## nitrate of potash-III
LDA results
remark: doubtful: it includes the strain energy of another functional's geometry
formation energy: -1.30 eV/atom
measured: KNO3 (orthorhombic, Pnma): formation enthalpy -492.8 kJ/mol, or -1.022 eV/atom (298 K)

## Cu2SiSe3 [Cmc21]
PET-OMAD-S (machine-learned potential) results
remark: without LO-TO splitting
highest zone-center phonon frequency: 417 cm-1